Computed values

LDA run on Cd4SeS3 (P-43m) finished: ne − no = 0.000
r2SCAN run on ZnS (No. 8), Ru substitutional on Zn (RuZn) (site 3 of 5), 1 in 15 (remark: doubtful: a missing or small moment may come from starting with too little spin, or none) finished: M_tot per cell = 2 Bohr magnetons, largest atomic spin magnetic moment = 1.306 Bohr magnetons
PBEsol run on Fe4Ni5 (Immm), (010) surface, 17.6 Å film finished: electronic DOS in a window of about ±0.2 eV centered on the Fermi energy = 0.981 states/eV per atom, degree of spin polarisation around EF = -66.68 %, largest atomic spin magnetic moment = 2.892 Bohr magnetons
r2SCAN+SOC run on U₂W (No. 139), (100) slab, 8.5 Å film (remark: doubtful: it includes the strain energy of another functional's geometry) finished: surface energy γ = 2.41 J m-2